DFT results

Task: estimate the r2SCAN meta-GGA result for MnCo2 [No. 139].
Answer: spectral width of the indefinite-permittivity range 0.00 eV and mean interband ε″ (800–2500 nm) 30